DFT results

1. Si, H at an interstitial site paired with Ag on a lattice site, charge -1, spin 1/2, about Cs symmetry, nucleus: Si with 3 Si at 2.32 to 2.36 Å and 1 Ag at 2.46 Å, with the most spin, mean of 2 alike: DD-PBE0 on HSE06 geometries (remark: not fully relaxed) integrated spin magnetization in the atom's Voronoi volume 0.193 electrons